Computed values

| Crystal | Symmetry | Case | Method | Remark | Surface energy [J m-2] |
|---|---|---|---|---|---|
| NaLaTi₂O₆(100) surface | Cmcm, orthorhombic | - | r2SCAN | - | 1.14 |
| MnCo₂B(101) surface | Pnma, orthorhombic | - | r2SCAN | - | 2.68 |
| scheelite CaWO₄(112) surface | - | - | r2SCAN | - | 0.67 |
| ScHf5Pd16Si7 | Pmm2 | (011) surface | r2SCAN | - | 1.79 |
| Ti₁₀GaSb₆(21̄1̄2) surface | P3̄1m, trigonal | - | r2SCAN | - | 1.26 |
| SnTa₂TeO₁₀(010) surface | P1, triclinic | - | r2SCAN | - | 1.08 |
| beta-Li₃TaO₄(021) surface | - | - | r2SCAN | - | 0.88 |
| CaAuSb(101̄2) surface | P6₃mc, hexagonal | - | r2SCAN | - | 0.62 |
| CsSnTe₂(103) surface | P4/nmm, tetragonal | - | r2SCAN+rVV10 | perhaps lowered by a distortion | 0.18 |
| ordered Cd₀.₈Zn₀.₂O(001) surface | I4/m, tetragonal | - | r2SCAN+rVV10 | - | 0.96 |
| orthorhombic Na₂CrO₄(111) surface | - | NSP calculation | r2SCAN | - | 0.38 |
| Cd3BeTe4 | P-43m | (100) surface | r2SCAN+rVV10 | - | 0.50 |
| AlMo(PO₄)₃(011̄2) surface | R3̄, rhombohedral | - | r2SCAN | may be polar | 1.16 |
| Sr₈Ti₇SiO₂₄(210) surface | Pm3̄m, cubic | - | r2SCAN | - | 1.48 |
| Cu2InGaS4 | I-4 | (102) surface | r2SCAN+rVV10 | - | 0.74 |
| MgPt₃(0001) surface | R3̄m, rhombohedral | - | r2SCAN | - | 1.41 |